{"compound": "Mn₃Ge₅Br₁₆", "space_group": "C2/m, no. 12", "method": "HSE", "calculated direct gap E_g^dir [eV]": 3.52, "calculated E_g^SOC [eV]": 3.41}
{"compound": "Ca₇Ag₁₆MgTe₁₆", "space_group": "P3̄m1, no. 164", "method": "HSEsol", "D_calc [g/cm³]": 6.42, "decomposition energy ΔE_d (compound minus competing phases) [meV per atom]": 5}
{"compound": "MgAlSi", "space_group": "Pnma", "system": "(101) surface", "method": "r²SCAN", "E_surf [J/m^2]": 0.77}
{"compound": "CaB₂C₆", "space_group": "Cccm, no. 66", "system": "spin polarization neglected", "method": "r²SCAN", "volume per atom [Å³ per atom]": 11.5}
{"compound": "Mg₄O₃(OH)₂", "space_group": "P3̄m1, no. 164", "method": "r2SCAN+U, scaled to measurement", "r2SCAN+U-derived photon energy of Mn(II) emission [eV]": 1.71}
{"compound": "Mn2VAl", "space_group": "Fm-3m", "system": "(100) surface", "method": "r²SCAN", "E_ad of O using r²SCAN [eV]": -1.78, "E_ad of C using r²SCAN [eV]": 1.04, "carbon adsorption energy minus oxygen adsorption energy with the r2SCAN meta-GGA functional [eV]": 2.82}
{"compound": "La₆Ge₂SbTe₃(100) surface", "space_group": "C2/m, no. 12", "method": "r2SCAN+rVV10", "E_surf [J/m^2]": 0.67}
{"compound": "Zr₂Mn₃Os", "space_group": "P6₃/mmc, no. 194", "method": "r²SCAN", "volume per atom [Å³ per atom]": 16.1}
{"compound": "ZrRuSi", "space_group": "P-62m", "method": "r²SCAN", "surface energy of the most stable facet and termination [J/m^2]": 2.11, "Φ (lowest-energy face, lowest-energy termination) [eV]": 4.05}
{"compound": "YCu4Al8", "space_group": "I4/mmm", "method": "r²SCAN", "√⟨v_F²⟩ [10⁵ m/s]": 6.70, "unscreened plasma frequency along a [eV]": 4.38, "b-axis plasma frequency [eV]": 4.38, "c-axis plasma energy ħω_p [eV]": 4.47}
{"compound": "Ca24Co5TiO36", "space_group": "P-3", "method": "r2SCAN+U", "remark": "the magnetic order is undecided", "net magnetization [μ_B/atom]": 0.02}
{"compound": "BaSrGdNbO₆", "space_group": "P2₁, no. 4", "method": "r2SCAN+rVV10", "D_calc [g/cm³]": 6.44, "decomposition energy ΔE_d (compound minus competing phases) [meV per atom]": 10, "cohesive energy per atom [eV/atom]": 6.63}